1. unsupported 6-cation-layer HfO2 (101) slab cleaved from the tetragonal P42/nmc phase, indexed on a 3.6 × 3.6 × 5.2 Å cell, with 2 H2O taken up on each face, doped with 1 Si for Hf per 45 Å² cell, dopants in the second cation layer at the face with the lower vacuum level before doping: one-shot HSE06 on r²SCAN+rVV10 orbitals and geometries (remark: not checked against measurements) Si solution energy E_sol (α-cristobalite as source, monoclinic HfO2 as by-product) 0.596 eV per Si
2. Mo (Im-3m), free-standing 2.9 nm thick (110) film, 13 atomic layers, with 7.1 F atoms/nm² adsorbed in an ordered layer on the top face: RPBE on rescaled r²SCAN geometries (remark: this method missed its lab check on elements' work functions) average work function of the top and bottom surfaces 4.70 eV
3. rutile-type TiO2 incorporating 3 B on the Ti sublattice and 1 B in the interstices per 16 formula units, lowest in energy of the arrangements tried, relaxed to σij = 0, P1 space group, indexed on the ideal rutile cell with a ≤ b: DFT (LDA) (remark: not checked against measurements; the rutile cell can't hold a distortion that may lower it) a-axis length 4.567 Å, b lattice parameter 4.632 Å, c-axis lattice constant 2.842 Å, formula unit volume Vfu 30.05 Å^3, maximum deviation of the cell angles from 90° 0.2 degrees
4. ordinary Si-Si bond with an additional fluorine atom close to the interface between SiO2 and fully relaxed Si0.25Ge0.75(001), at a depth of 0.7 Å in the Si0.25Ge0.75 from interface 2: HISS (remark: one site in one model; the passivant doesn't stay bonded at the defect; the defect moves or rebonds away from this site; not checked against measurements) E_bind(F) (isolated-atom reference, exothermic positive, EF at midgap of Si0.25Ge0.75) 4.00 eV, F binding energy Eb (free-atom reference, positive if bound, EF at the Si0.25Ge0.75 CBM) 4.55 eV
5. outward diffusion of O at the Al-terminated γ-TiAl(110) surface, indices of the four-atom cell, the most weakly bound atom of an adsorbed layer of 10.2 O atoms/nm² (7 per cell), with the others left on the surface, from its most stable site 2.15 to 5 Å deep to that up to 2.15 Å deep: RPBE on rescaled rev-vdW-DF2 geometries (remark: not checked against measurements) overall energy barrier without zero-point correction 0.96 eV
6. Zn_4/O-TiN(111) (full O layer on the next N sites), most stable 3D or vertical isomer: r²SCAN+rVV10 (remark: an idealized termination) minimum Zn-Zn interatomic distance in the cluster 2.36 Å, nearest-neighbour distance to surface O 2.09 Å, Bader net charge on the supported cluster (positive = electron-deficient) 1.58 e, ms of the cluster (Hirshfeld, net) 0.0 Bohr magnetons, adhesion energy from a single-point free-cluster reference at the supported geometry (positive if bound) 3.39 eV
7. bare (110)-oriented RuAl surface, ordered monolayer of the thiol C6H6S (R-SH → RS* + ½ H2, R = phenyl), areal density 3.19 nm⁻², 2-molecule supercell: BEEF-vdW on rev-vdW-DF2 geometries (remark: not checked against measurements; r2SCAN+rVV10's magnetism here may be an artefact; a ring has leant over, and binds through its carbons) average reaction energy per adsorbate (uncoated surface and gas as reference, negative = favourable) -1.97 eV
8. bare monoclinic-phase ZrO2 (001) substrate, surface Zr atom (bonded to 4 O, and to Cl of the adsorbate; 0.5 Å below the adsorbate-free surface's top heavy atom) beside reacted MoO2Cl2 (split into ClMoO2 (on O and Zr) and Cl (on Zr)), adsorbed at a surface density of 0.93 × 10¹⁴ per cm²: HSE06 ΔSCF on r²SCAN+rVV10 geometries (remark: its lab check passed, but had no case like this; the surface is metastable, as it has a lower form; its calibration, in a metal, may not carry over; other products may be lower; less sure for a transition metal in a compound) Zr 3d5/2 BE (vs. E_vac of the adsorbate-free surface, one-point calibration to experiment) 187.39 eV
9. InGaZnO4 (P2/m), N on O's site next to Si on Ga's site, with its cations ordered, on the O site with 2 Ga + 2 Zn neighbours at a mean 2.03 Å, net spin 1 μB at charge +3 and 0 μB at charge +2: r²SCAN + one-dimensional multiphonon theory with HSE06 coupling (remark: the pair isn't bound at some charges; one charge would lose its carrier to a band; from an extrapolated curve; such values missed their lab check badly, and real capture can be far faster) σn (direct multiphonon, 300 K, q = +3) 1.5e-14 cm²
10. Si vacancy near the HfO2/Si(001) interface, 0.3 Å into the Si from interface 2, the lower (001) face of Si against HfO2, at a site bonded to 2 O + 2 Si: DFT-HSE06 (remark: one site in one model; one charge is only metastable; includes a wider rearrangement of the stack; not converged with the cell's size; this method missed its lab check) charge transition level above the Si VBM for -2 → -1, at the fixed geometry of the initial charge state 1.31 eV, energy gained by relaxing the defect in charge state -1 from the geometry of charge state -2 0.00 eV, total mass-weighted displacement, -1/-2 2.0 amu^½ Å
11. initially clean rutile SnO2(110) with 4.7 adsorbed HF molecules per nm², in-plane supercell area: 1.29 nm2: rev-vdW-DF2//r²SCAN+rVV10 (remark: sensitive to the slab's thickness) surface-modification-induced change in vacuum level relative to the electrostatic potential at the slab center 0.28 eV
12. monoclinic HfO2 (P21/c), Ba on Hf's site next to S on O's site, in its lowest form at each charge: DD-r²SCAN (remark: not checked against measurements) relaxation volume in charge state +2 with the Fermi level at the valence band maximum 19.8 Å^3, relaxation volume in charge state +2 with the Fermi level at the conduction band minimum 22.3 Å^3, change in formation energy per unit tensile biaxial strain in the (001) plane for charge state +2 with the Fermi level at the valence band maximum -448 meV/%, strain derivative of the defect formation energy under uniaxial tension along [100], charge state +2, Fermi level at the VBM -114 meV/%
13. β-Si3N4(0001) with 6.0 NH2 and 6.0 NH per nm², etch step (*N)2(*NH)Si(OH) + HCl(g) → (*N)2(*NH)SiCl + H2O(g) (HCl replacing OH), 1.50 nm² cell: rev-vdW-DF2//r²SCAN+rVV10 (remark: not checked against measurements) ΔE_rxn with reactants and products at infinite separation 0.27 eV, reaction energy before product desorption (relative to isolated reactants) -0.14 eV, desorption energy of the gas-phase product 0.41 eV
14. HfO2/SiO2 on Si0.5Ge0.5(001) strained to Si, O atom (bonded to 1 Si at 1.61 Å and 2 Hf at 2.11 to 2.26 Å; 0.4 Å into the amorphous SiO2 from the SiO2/HfO2 interface nearest the channel's lower face) in a stack: PBEsol ΔSCF on HSE06 geometries (remark: atoms' shifts narrowly missed their lab check; one small model of the interface; the alloy is an ordered stand-in) O 1s core-level shift relative to the mean binding energy inside the amorphous SiO2 on the channel's top face -0.40 eV, O 1s initial-state shift with respect to the average binding energy in the interior of the amorphous SiO2 on top of the channel 0.23 eV, O 1s CLS, final-state part (ref. mean line inside a-SiO2 on top channel face) -0.63 eV
15. clean Rh(111), band of the bend of CH bonded to two C and Co (the 5th highest in wavenumber of 6 such; 2 modes per cell) at the reacting site after the step CoCp(CO)2 → Co(C5H5)(CO)* + CO*, slab model with a cell area of 1.0 nm²: DFT-PBEsol (remark: such values missed their lab check in r2SCAN+rVV10; the product may have lower forms) harmonic freq. (intensity-weighted avg.) 895 cm-1
16. reaction Pt(CH3)3(Cp)* + H* → Pt(CH3)3* + CpH* on Pt(111): optB88-vdW//rev-vdW-DF2 (remark: this method puts whole depositions too far uphill) ΔE_rxn (species adsorbed separately) -2.32 eV